Simulation summary

Formula	System	Functional	Remark	Result
gas-phase reaction SnI3 → SnI2 + I	-	PBE0-D3(BJ)	-	length of the Sn-I bond to the dissociating ligand before dissociation 2.709 angstrom; Σ(Wiberg-Mayer bond orders) to the leaving ligand 0.98; k_rel (relaxed force constant) of the bond undergoing dissociation 131 N/m; net charge on the dissociating ligand in the undissociated reactant from Bader analysis -0.35 e; vertical electronic dissociation energy (unrelaxed fragments) 144 kJ mol⁻¹
wurtzite GaN containing 25 at.% iron relative to total cations	fully relaxed, single Ga36Fe12N48 SQS	r2SCAN+rVV10	not checked against measurements; an electronic state is unsure	lattice constant a 3.194 angstrom; c lattice parameter 5.184 angstrom
(0001)-oriented α-Al2O3 with a hydroxylated surface (15.3 bridging OH sites/nm²)	ordered monolayer of the silanetriol C12H28O3Si (O-H* + R-Si(OH)3 → O-Si(OH)2R* + H2O, R = dodecyl)	rev-vdW-DF2	this kind of calculation missed its lab check; the silanes aren't cross-linked	surface coverage giving the lowest energy per molecule, out of 3.41 and 5.11 3.41 molecules/nm²
(2,4-dimethylpentadienyl)(ethylcyclopentadienyl)ruthenium adsorbed on bare monoclinic WO3(001)	0.92 intact molecules per nm²	RPBE-D3//r2SCAN+rVV10	not checked against measurements; its spin isn't that in which it was relaxed; the gap nearly closes, so it's sensitive to the cell and method	adsorbate binding energy E_b (more negative = stronger binding) -1.55 eV
the bcc Mo(110) / Ir2Si-terminated MnP-type IrSi(101) junction	listed from the bottom up, matched at 15:4 surface cells, strained by up to 2.7%, close-packed rows parallel	PBEsol + Landauer transport	the same calculation in r2SCAN missed its lab check on sharp joins of pure metals; an idealized interface; may not be converged; a lower structure may exist	resistance-area product 4.30 fΩ m²; average reflection probability R for electrons incident from the lower Mo side 87.7 %; mean electron reflection probability for incidence from the upper IrSi 39.4 %; areal Landauer conductance 0.1476 ×10¹⁵ S/m²
yttrium-doped Hf0.5Zr0.5O2, monoclinic P21/c polymorph, 6.25% cation-site substitution, 1.56% of O sites vacant as compensation	polar-phase (001) in-plane lattice, ε_∥ = -1%, this phase in its lowest-energy epitaxial orientation, single quasirandom Hf15Zr15Y2O63 supercell	r2SCAN+rVV10	-	effective CN of Y 6.8; average bond length of Y 2.253 angstrom; effective CN of Hf 6.6; average bond length of Hf 2.113 angstrom; effective CN of Zr 6.6; average bond length of Zr 2.127 angstrom
wz-GaN:Zn,Ta with 8.33% Zn and 4.17% Ta as percentages of all cation sites	fully relaxed, single Ga42Zn4Ta2N48 SQS	r2SCAN+rVV10	not checked against measurements	thickness-mode electromechanical coupling coefficient kt² 2.0 %
a 3-atom Ta cluster on graphene	lowest flat-lying form	r2SCAN+rVV10	-	minimum Ta-Ta interatomic distance in the cluster 2.45 angstrom; distance to the nearest surface C atom 2.20 angstrom; net Bader charge of the cluster 1.63 e; sum of the Hirshfeld spin moments of the cluster atoms 0.9 Bohr magnetons; E_adh, frozen free-cluster reference (positive = bound) 3.48 eV